Calculated properties

| compound | case | theory | remark | result |
|---|---|---|---|---|
| underdense amorphous InGaZnO4 of density 5.53 g/cm³ | Zn atom (bonded to 3 O; to 4 O without the defect; 3.23 Å from the defect) at an O vacancy holding one H (charge -1; as H on metal; the missing O was bonded to 2 In and 1 Ga; nearest metals In at 1.4 Å, In at 2.1 Å, Ga at 2.7 Å, Ga at 3.2 Å and Zn at 3.2 Å) | HSE06 on r²SCAN geometries | such values missed their lab check; a learned potential made the glass; it may ionize in a larger cell; metals trap two of the electrons, and in HSE06 such forms are almost never as stable as charge +1 | zinc-67 quadrupolar coupling C_Q 50.8 MHz |
| amorphous SiO2 with 4.1 OH per nm² | TiCl4 adsorbed on a full inhibitor layer of acetic acid (bound by AcOH + OH* → C2H3O2* + H2O; 3.4 per nm²), less one molecule per cell,, 1.45 nm² cell | rev-vdW-DF2//r²SCAN+rVV10 | not checked against measurements; one patch of a glass that a learned potential made; the slab has a lower form | E_ads of the molecule (negative = bound) -0.67 eV |